β-Ga2O3 (C2/m) with Zr on 8.33% of the Ga sites (3.2×10²¹ cm⁻³), periodic array of neutral dopants, site beside 6 O, at the undoped r2SCAN lattice, no spin-orbit coupling by r²SCAN (remark: the same calculation in HSE06 missed its lab check; the Fermi level is uncertain) -> E_F − E_V 4.914 eV, increase in the optical absorption threshold energy 1.964 eV
hexafluoroacetylacetone (enol) adsorbed on 4H-SiC(0001), with one OH on each top Si atom, coverage 1.02 per nm², intact by RPBE-D3//r2SCAN+rVV10 (remark: not checked against measurements; an idealized termination) -> adsorbate binding energy E_b (more negative = stronger binding) -0.46 eV